At the r2SCAN+rVV10 level, the wolframite-type InTaO4(−111)–Pt(001) interface (remark: this method failed a lab check: a work of adhesion's change between two substrates) shows a work of separation of 1.33 J m⁻², an effective work of adhesion min(W_sep, 2γ_metal) of 1.33 J m⁻² and an equilibrium wetting angle θ_eq of 118 °.